DFT results

Formula	Case	Method	Born effective charge Z* of Yb (average) [e]	Born effective charge Z* of Hf (average) [e]	Born effective charge Z* of O (average) [e]
HfO2 with the monoclinic P21/c structure, Yb acceptors on 12.5% of the cation sublattice, O-site vacancies (3.12%) providing charge compensation	stress-free, one quasi-random Hf28Yb4O62 cell	r²SCAN+rVV10	3.81	5.06	-2.53